Formula & Space group & Method & Total magnetic moment per atom [μB/atom] \\
\hline
HgPd$_{2}$Ba$_{2}$ & No. 71 & r2SCAN+rVV10 & 0.00 \\